* YSeO<sub>3</sub>F (P2<sub>1</sub>/m, monoclinic), under uniaxial strain of -0.75% in the [100] direction: r²SCAN lattice constant a 4.355 Å, lattice constant b 7.015 Å, lattice constant c 6.575 Å, density 3.898 g/cm³, mean distance to the nearest neighbour 1.853 Å, shortest distance from Y to its first shell of neighbours 2.171 Å